Computed values

With r²SCAN+rVV10, we obtain for the (130) surface of K2MgTe2 in Ibam a surface energy per unit area of 0.3 J/m2. With r²SCAN+rVV10, we obtain for As₂O₇Ti(100) surface in C2/c a surface energy per unit area of 0.9 J/m2. Calculations on the (113) surface of In2SbAs in P-4m2 with r²SCAN+rVV10 yield a surface energy per unit area of 0.7 J/m2. With DFT-r2SCAN, we obtain for the (11-20) surface of Nb3Se4 in P63/m a surface energy per unit area of 0.7 J/m2. With DFT-r2SCAN, we obtain for Ba₂Ir₃O₉(301) surface in I23 a surface energy per unit area of 1.2 J/m2. Calculations on BiCr₇Nd₈O₂₄(023̄) surface in P1̄ with r²SCAN+U yield a surface energy per unit area of 1.2 J/m2. Calculations on the (0001) surface of KPrSe2 in R-3m with r²SCAN+rVV10 yield a surface energy per unit area of 0.6 J/m2. With r²SCAN+rVV10, we obtain for the (110) surface of Hg4Te3Se in I-42m a surface energy per unit area of 0.3 J/m2. With r²SCAN+rVV10, we obtain for Cd₄MnTe₅(110) surface in I4̄ a surface energy per unit area of 0.4 J/m2. With DFT-r2SCAN, we obtain for O₆Ti₂Zr(11̄0) surface in P1 a surface energy per unit area of 1.3 J/m2. With DFT-r2SCAN, we obtain for the (112) surface of La2Pd5Cu5 in Pmmm a surface energy per unit area of 1.5 J/m2. Calculations on GeMoSc(001) surface in Pnma with DFT-r2SCAN yield a surface energy per unit area of 2.1 J/m2.